First-principles data

Ti2N (dititanium nitride) (P42/mnm), titanium-site lithium, element-rich limits at μ_i = μ_i(pure element) or where a vacancy formation energy reaches zero, other compounds neglected by RPBE on r²SCAN geometries (remark: not checked against measurements) => solution energy (Ti-rich, Li from bulk Li) 1.82 eV, solution energy (N-rich, Li from bulk Li) 0.05 eV
hydrogen-containing amorphous carbon (36 at.% H, cell formula C96H54), one CO molecule, lowest-energy interstitial site of one cell, centre 2.64 Å from the nearest pristine host atom, shortest contact with the host O···H 2.67 Å by PBE0-D3(BJ) on r²SCAN+rVV10 geometries (remark: not checked against measurements; the glass is a bond-switching model; for the intact gas, which may also react with the glass) => solution energy (from the free gas, negative if bound) -0.31 eV
interstitial Al in amorphous W39Si23N38, largest interstitial voids as initial sites, relaxed, arithmetic mean over sites by r2SCAN meta-GGA (remark: not checked against measurements; a learned potential made the glass; the glass settled further at some sites) => solution energy (against bulk Al) -0.85 eV
interstitial Ni solute atom in hydrogen-containing amorphous silicon nitride (SiN:H, 20% H), q = 0, average of the lowest-energy sites of the cells by r²SCAN+rVV10 on r²SCAN geometries (remark: not checked against measurements; the glass is a bond-switching model; the glass settled further in some cells) => solution energy (against bulk Ni) 1.19 eV, solution energy (against a free Ni atom) -3.65 eV
Al3Sc (scandium trialuminide) (Pm-3m), V_Al–P complex, 4 Sc and 8 Al around the P atom, energy to form the vacancy counted, P2 gas as the P source, removed Al placed in a pure Al reservoir by r2SCAN meta-GGA (remark: not checked against measurements) => solution energy (without zero-point energy) -0.57 eV, solution energy (with zero-point energy) -0.57 eV
interstitial B in amorphous WN, largest interstitial voids as initial sites, relaxed, arithmetic mean over sites by PBEsol on r²SCAN geometries (remark: not checked against measurements; a learned potential made the glass; the glass settled further at some sites) => solution energy (against bulk B) 0.02 eV
amorphous SiBCN network in which 8% of the atoms are hydrogen (simulation cell Si28B24N54C8H10), one NH3 molecule, lowest-energy interstitial site of one cell, centre 1.95 Å from the nearest pristine host atom, shortest contact with the host N···B 1.61 Å by rev-vdW-DF2 on r²SCAN+rVV10 geometries (remark: not checked against measurements; the glass is a bond-switching model; for the intact gas, which may also react with the glass) => solution energy (from the free gas, negative if bound) -0.94 eV
TaSi2 (tantalum disilicide) (P6222), silicon-site platinum, element-rich limits at μ_i = μ_i(pure element) or where a vacancy formation energy reaches zero, other compounds neglected by PBEsol on r²SCAN geometries (remark: not checked against measurements) => solution energy (Ta-rich, Pt from bulk Pt) -0.30 eV, solution energy (Si-rich, Pt from bulk Pt) 0.58 eV
extra Sb atom in fluorosilicate glass (SiOF) with 7% F, q = 0, average of the lowest-energy sites of the cells by PBEsol on r²SCAN geometries (remark: not checked against measurements; the glass is a bond-switching model) => solution energy (against bulk Sb) 3.25 eV, solution energy (against a free Sb atom) 0.15 eV
SiO2 glass, one CO molecule, lowest-energy interstitial site of one cell, centre 3.2 Å from the nearest pristine host atom, shortest contact with the host C···O 3.10 Å by r²SCAN+rVV10 (remark: not checked against measurements; a learned potential made the glass) => solution energy (from the free gas, negative if bound) -0.37 eV, zero-point correction to the solution energy 0.03 eV
Hf (hafnium metal) (P63/mmc), interstitial cobalt by PBEsol on r²SCAN geometries (remark: not checked against measurements) => solution energy (against bulk Co) 1.15 eV
HfN (hafnium mononitride) (Fm-3m), interstitial aluminum by RPBE on r²SCAN geometries (remark: not checked against measurements; it pushes an atom of N off its site) => solution energy (against bulk Al) 8.59 eV
non-crystalline sp² BN, one Cl2 molecule, lowest-energy interstitial site of one cell, centre 3.04 Å from the nearest pristine host atom, shortest contact with the host Cl···B 3.05 Å by r²SCAN on r²SCAN+rVV10 geometries (remark: not checked against measurements; the glass is a bond-switching model; for the intact gas, which may also react with the glass) => solution energy (from the free gas, negative if bound) -0.03 eV
Mo2C (Pbcn), W on Mo's site by PBEsol on r²SCAN geometries (remark: not checked against measurements) => solution energy (against bulk W and bulk Mo) 0.11 eV
CoSi2 (Fm-3m), Al on Si's site by PBEsol on r²SCAN geometries (remark: not checked against measurements) => solution energy (against bulk Al and bulk Si) 0.37 eV
NiAl (nickel monoaluminide) (Pm-3m), nickel-site indium, element-rich limits at μ_i = μ_i(pure element) or where a vacancy formation energy reaches zero, other compounds neglected by RPBE on r²SCAN geometries (remark: not checked against measurements) => solution energy (Ni-rich, In from bulk In) 3.14 eV, solution energy (Al-rich, In from bulk In) 2.10 eV
amorphous Ta2O5, one N2 molecule, at one cell's lowest site, centred 2.55 Å from the nearest atom of the undisturbed glass, closest contact N to Ta 2.50 Å by rev-vdW-DF2 on r²SCAN+rVV10 geometries (remark: not checked against measurements; a learned potential made the glass) => solution energy (from the free gas, negative if bound) 0.24 eV
Ti3SiC2 (titanium silicocarbide) (P63/mmc), carbon-site aluminum by PBEsol on r²SCAN geometries (remark: not checked against measurements) => solution energy (against bulk Al and diamond) 5.57 eV
interstitial Ag in amorphous As2Se3, -1 charge state, Fermi level at the middle of the gap, averaged over supercells using the most stable site in each by r²SCAN+rVV10 on r²SCAN geometries (remark: not checked against measurements; a learned potential made the glass; the guest binds to a flaw of the glass in some cells) => solution energy (against bulk Ag) -0.12 eV, solution energy (against a free Ag atom) -3.30 eV
MoSi2 (moly disilicide) (I4/mmm), interstitial nickel by r2SCAN meta-GGA (remark: not checked against measurements; may not be converged with the cell's size) => solution energy (against bulk Ni) 1.68 eV
Cu (Fm-3m), Ir on Cu's site by r2SCAN meta-GGA (remark: not checked against measurements) => solution energy (against bulk Ir) 0.27 eV
OsAl (Pm-3m), V_Os–C complex, C coordination: 2 Al + 3 Os, vacancy E_f included, C ref.: CH4 with H2 evolved, Os ref.: pure element by r²SCAN+rVV10 on rescaled r²SCAN geometries (remark: not checked against measurements) => solution energy (without zero-point energy) 4.18 eV, solution energy (with zero-point energy from r2SCAN) 3.64 eV
extra Sn atom in amorphous sp²-bonded BN, q = 0, average of the lowest-energy sites of the cells by PBEsol on r²SCAN geometries (remark: not checked against measurements; the glass is a bond-switching model; the guest binds to a flaw of the glass in some cells; an electronic state is unsure; the glass settled further in some cells; charge or spin leaves the guest in some cells) => solution energy (against bulk Sn) 0.65 eV, solution energy (against a free Sn atom) -2.92 eV
Ru2Al3 (I4/mmm), interstitial oxygen, energetically most favorable site, gaseous O2 as the O reservoir by RPBE on rescaled r²SCAN geometries (remark: not checked against measurements) => solution energy (without zero-point energy) -0.76 eV, solution energy (with zero-point energy from r2SCAN) -0.72 eV
Si4O5N2 glass, one Ar atom, lowest-energy interstitial site of one cell, centre 3.15 Å from the nearest pristine host atom, shortest contact with the host Ar···O 3.17 Å by rev-vdW-DF2 on r²SCAN+rVV10 geometries (remark: not checked against measurements; a learned potential made the glass) => solution energy (from the free gas, negative if bound) -0.23 eV
an extra Ir atom in amorphous HfO2, charge +3, Fermi level at mid-gap, mean over cells' lowest sites by PBEsol on r²SCAN geometries (remark: not checked against measurements; a learned potential made the glass; the glass settled further in some cells) => solution energy (against bulk Ir) 3.78 eV, solution energy (against a free Ir atom) -4.60 eV
interstitial Pt in amorphous Ta50Si20N30, largest interstitial voids as initial sites, relaxed, arithmetic mean over sites by r2SCAN meta-GGA (remark: not checked against measurements; a learned potential made the glass; the glass settled further at some sites) => solution energy (against bulk Pt) -0.54 eV
carbon-doped oxide (SiCOH) with one CH3 for every three Si (amorphous Si30C10O55H30 model), one NH3 molecule, lowest-energy interstitial site of one cell, centre 2.63 Å from the nearest pristine host atom, shortest contact with the host H···O 2.51 Å by rev-vdW-DF2 on r²SCAN+rVV10 geometries (remark: not checked against measurements; the glass is a bond-switching model) => solution energy (from the free gas, negative if bound) -0.41 eV
Mo2N (I41/amd), Cu on N's site by RPBE on r²SCAN geometries (remark: not checked against measurements; the host's order may not be its lowest; the perfect host can distort, which makes this less sure; the ideal crystal is unstable in this method) => solution energy (against bulk Cu and N2) 3.86 eV
PtAl2 (platinum dialuminide) (Fm-3m), interstitial hydrogen, lowest-energy site, H coordinated by 1 Pt, relative to gas-phase H2 by RPBE on rescaled r²SCAN geometries (remark: not checked against measurements) => solution energy (without zero-point energy) 0.77 eV, solution energy (with zero-point energy from r2SCAN) 0.80 eV
ZrSi2 (zirconium disilicide) (Cmcm), V_Zr–H complex, 1 Si and 1 Zr around the H atom, energy to form the vacancy counted, H2 gas as the H source, removed Zr placed in a pure Zr reservoir by r²SCAN+rVV10 on rescaled r²SCAN geometries (remark: not checked against measurements; it has a very soft mode at the vacancy, so its vibrations are rough) => solution energy (with zero-point energy from r2SCAN) 4.24 eV
Ta2N (P-31m), Ti on Ta's site by PBEsol on r²SCAN geometries (remark: not checked against measurements) => solution energy (against bulk Ti and bulk Ta) -0.88 eV